Within ωB97M-V//ωB97X-D3(BJ), the gas-phase dissociative electron attachment e⁻ + IrF3(OH) → IrF3⁻ + OH (remark: not checked against measurements; a ground state's spin is unsure) is found to have a thermochemical threshold energy at 0 K of 0.19 eV.

Within transition-state theory on rev-vdW-DF2//r2SCAN+rVV10, the reaction [CH3O3S]* + Ru(EtCp)2 → EtCp* + [CH3O3S]Ru(EtCp)* (Ru(EtCp)2 = bis(ethylcyclopentadienyl)ruthenium) at a full inhibitor layer of methanesulfonic acid (bound by MeSO3H → CH3SO3* + ½ H2; 5.7 per nm²) on clean ruthenium (0001) surface (1.57 nm² surface unit cell, gas-phase pressure of 10 Pa) (remark: not checked against measurements; a surface atom is drawn up, over an unknown barrier; an inhibitor lifts off the surface, over an unknown barrier; from a constrained structure, not a true saddle; includes a rearrangement of the surface; its electronic state is in doubt; the final products' energy is unknown; with estimated vibrations) is found to have a log10 of the net rate per site in s⁻¹, ignoring competing reactions (150 °C) of -81.2, a log10 of the net rate per site in s⁻¹, ignoring competing reactions (250 °C) of -66.0 and a log10 of the net rate per site in s⁻¹, ignoring competing reactions (350 °C) of -55.6.

Within RPBE ΔSCF on r2SCAN+rVV10 geometries, a W atom (in Cl3W; bonded to 3 Cl, and to 3 Mo of the surface) of the adsorbed product of the step WCl4* → WCl3* + Cl* (earlier: WCl5 dissociates at its bond to Cl) on adsorbate-free Mo(110) (surface concentration Γ = 0.89 nm⁻²) (remark: its lab check passed, but had no case like this; its calibration, in a metal, may not carry over; the product may have lower forms; less sure for a transition metal in a compound) is found to have a core-level W 4f7/2 binding energy (from the Fermi level, calibrated to one measured line) of 31.22 eV.

A Ti_{i} center in TaSi2 in P6_222 was studied in r²SCAN (remark: not checked against measurements), where its solution energy (against bulk Ti) equals 4.57 eV.

Within LAK on r2SCAN geometries, an H atom (neighbours In at 1.77 Å (which has 4 O), In at 1.91 Å (5 O); nearest O at 2.34 and 2.67 Å) at an O vacancy holding one H (charge 0; as H on metal; the missing O was bonded to 3 In and 1 Ga; nearest metals In at 1.6 Å, Ga at 2.2 Å, In at 2.3 Å, In at 3.3 Å and Ga at 3.6 Å) in a-InGaO (In:Ga = 1:1) (remark: a learned potential made the glass; this form is never the stable one in HSE06) is found to have a net s spin on the atom (in its PAW sphere) of 0.003 electrons.

Within r2SCAN-D4//ωB97X-D3(BJ), the appearance of I⁺ from gaseous CrO2I2 under electron impact (co-products: CrO2I + 2 e⁻) (remark: not checked against measurements; the double hybrid and the other functionals disagree; includes a large, rough spin-orbit shift) is found to have a thermochemical threshold energy at 0 K of 12.59 eV.

Within r²SCAN, an O atom (bonded to 2 In and 1 Ga at 1.86 to 2.21 Å) in amorphous In-Ga-Zn oxide (In:Ga:Zn = 5:1:6) (defect-free, quenched sample 3) (remark: such values missed their lab check; a learned potential made the glass) is found to have a quadrupole coupling C_Q of ¹⁷O of 2.79 MHz and a field-gradient asymmetry η of 0.36.

A Ga atom (with a share of the trapped electrons; neighbours O at 1.96, 2.04, 2.10 and 2.20 Å; nearest metal In at 2.74 Å; 3.24 Å from the defect) at interstitial H (charge -1; as a hydroxyl; nearest metals Ga at 2.5 Å, Ga at 2.7 Å, In at 2.8 Å, Ga at 3.2 Å and Zn at 3.2 Å) in amorphous InGaZnO4 was studied in r2SCAN ΔSCF (remark: not checked against measurements; a learned potential made the glass; it may ionize in a larger cell; metals trap two of the electrons, and in HSE06 such forms are almost never as stable as charge +1; includes a lasting rearrangement of the glass; without the cell's charged background, about 0.2 eV higher per unit of positive charge), where its core-level Ga 2p binding-energy shift (relative to its element's mean in the defect-free film) equals -0.49 eV.